Calculated properties

Compound; System; Method; Remark; Effective correlation energy U [eV]
self-trapped holes (a peroxide at charge +2) in amorphous InGaZnO4; on atoms within a few Å of an O site at the top of the valence band, originally bonded to Ga at 1.87 Å, Zn at 1.94 Å, Zn at 2.07 Å; HSE06 (relaxed in HSE06); "a learned potential made the glass; not checked against measurements, and a related check on crystals missed; one site in one model"; -0.83